First-principles data

Compound	Symmetry	System	Theory	ZPL position for electron capture by a center of charge 0 [eV]	Franck-Condon shift dFC for capture of an electron by a center of charge 0 [eV]	Average phonon energy ⟨ħω⟩ for electron trapping at a defect of charge 0 [meV]	Lower bound on the HR factor for electron capture at charge 0	Classical activation energy for non-radiative electron capture by a centre of charge 0 [eV]	Luminescence band maximum for radiative capture of an electron by the defect with charge 0 [eV]
YPSe3S	P-1, triclinic	N_{Se} defect, 2i site at (0.12, 0.53, 0.77)	r2SCAN+rVV10 with HSE06 band edges	1.35	0.48	33	14.4	0.39	0.87
Li2CaGeO4	I-42m	Al on Ge's site	r2SCAN with HSE06 band edges	4.36	1.46	60	24.4	1.44	2.90